Computed values

Task: estimate the DFT-r2SCAN result for interstitial O at the coincidence interface of RuAl(110) with N-terminated TiN(111) (1.64 nm² of interface per solute atom, surface cell ratio 13:21, relative rotation 11.3°, residual TiN strain 1.7% / -1.2%) (remark: not checked against measurements; an idealized interface, with no sites tried inside the TiN).
Answer: ΔE_seg for the preferred segregation site, vs an interstitial site in bulk RuAl (<0 = bound) -0.61 eV